First-principles data

Rh2InSn [I4/mmm, tetragonal]
functional: DFT-HSE06
remark: doubtful: it includes the strain energy of another functional's geometry
E_f: -0.60 eV atom⁻¹